clean InP(110) surface, surface In atom (bonded to 3 P, and to O of the adsorbate; 0.3 Å below the adsorbate-free surface's top heavy atom) beside reacted RuO4 (split into O3Ru (on In and P) and O (on In and P)), adsorbate coverage of 0.68 per nm²; r²SCAN ΔSCF on r²SCAN+rVV10 geometries (remark: its lab check passed, but had no case like this; its calibration, in a metal, may not carry over; other products may be lower); In 3d5/2 binding energy (referenced to the vacuum level of the adsorbate-free surface, calibrated to one measured line): 449.09 eV